Simulation summary

Compound, Symmetry, Functional, Lowest optical phonon at the zone centre (negative if imaginary) [cm⁻¹]
SnGe4SeTe4, #8, PET-OMAD-S (machine-learned potential), 44.08